Simulation summary

When TbTiTaN4 (Pnma) is calculated with DFT (r2SCAN) (remark: 4f moments left out), the magnetic moment is 0.00 μB per atom.
When PbGe2O6 (P321) is calculated with hybrid DFT (HSE06), the computed band gap is 1.88 eV.
We ran DFT (r2SCAN) on AsN (P213) and found that its volume is 13.8 Å³ per atom.
When Cu2MgS5Y2 (P21/c) is calculated with r²SCAN+rVV10, the computed band gap is 1.52 eV.
When CTi2 (Fd-3m) is calculated with DFT (r2SCAN), the density is 4.47 g/cm³, the cohesive energy is 6.41 eV/atom and the states at Fermi level is 0.376 per eV per atom.
When a Se3Th2(001) slab (P42/nmc) is calculated with DFT (r2SCAN), the work function is 3.50 eV.
We ran DFT (r2SCAN) on B12Fe5N12Se5 (P-1) and found that its largest atomic moment is 2.95 μB, its magnetisation is 0.00 T and its lead of parallel spins over the best other order is -219 meV per magnetic atom.
When Ca2Ni2O5 (Pbam) is calculated with DFT (r2SCAN), the formation energy is -1.99 eV per atom.
When Ba3Bi4PtSc (C2/m) (no spin) is calculated with DFT (r2SCAN), the formation energy is -0.93 eV per atom.
We ran r²SCAN+rVV10 on FeTe4 (Cmcm) and found that its volume is 26.5 Å³ per atom.
We ran r²SCAN+rVV10 on Ga2Te (Pm) and found that its volume is 26.4 Å³ per atom.
When ZrSi2O6 (P-31m) is calculated with hybrid DFT (HSE06), the computed band gap is 5.52 eV.
When BaFeHHfN2PSr (P4/nmm) is calculated with DFT (r2SCAN), the density is 6.20 g/cm³, the energy above competing phases is 178 meV/atom, the cohesive energy is 4.78 eV/atom and the states at Fermi level is 0.07 per eV per atom.
We ran DFT (r2SCAN) on CaCdO3TeV (P1) and found that its largest atomic moment is 0.85 μB, its magnetisation is 0.00 T and its lead of parallel spins over the best other order is -3 meV per magnetic atom.
When GaInPb2Te5 (Cm) is calculated with r²SCAN+rVV10, the computed least direct gap is 0.67 eV.
We ran DFT (r2SCAN) on Co2CrNb (P4/mmm) and found that its formation energy is 0.03 eV per atom.
When FIK2 (P4/nmm) is calculated with DFT (r2SCAN), the volume is 31.1 Å³ per atom.
We ran DFT (PBEsol) on BaNiN (P42/mmc) and found that its formation energy is -0.52 eV per atom.
We ran DFT (r2SCAN) on a Co3Pd12ScTi4(01-12) slab (R3m) and found that its surface energy is 1.88 J/m².
When Cr2NbO6 (P21/c) is calculated with r²SCAN+U (remark: the magnetic order is undecided), the largest atomic moment is 2.17 μB, the magnetisation is 0.62 T, the size of the spin polarisation at Fermi level is 100 % and the lead of parallel spins over the best other order is 4 meV per magnetic atom.
When NbSr (P-3m1) is calculated with DFT (r2SCAN) (remark: the magnetic order is undecided), the magnetic moment is 0.00 μB per atom.
When tetradymite-type Sb2Te2S (R-3m) is calculated with rVV10, the magnetic moment is 0.00 μB per atom.
We ran DFT (r2SCAN) on AgAlO3Zn (P3) and found that its magnetic moment is 0.00 μB per atom.
When a HgIn4Se9Zn2(0001) slab (P3m1) is calculated with r²SCAN+rVV10, the surface energy is 0.29 J/m².